{"formula": "fluorinated monoclinic HfO2(-111), with 18.3 F per nm²", "case": "top Hf atom (originally bonded to 6 F; already out on the surface, 6.3 Å from its lattice site) carrying 2 PEt3, in a rebuilt form of the surface, 1.31 nm² cell", "xc": "r2SCAN+rVV10", "remark": "crowded by its periodic images; the surface has many rebuilt forms, and lower ones may exist; the surface is metastable, as it has a lower form", "Bader partial charge on the hafnium atom [e]": 2.69, "total net charge on the ligands (Bader) [e]": 0.47, "outward relaxation of the Hf atom [Å]": -0.06, "shortest Hf–surface bond length [Å]": 2.13, "number of bonds still linking the Hf atom to the surface": 3}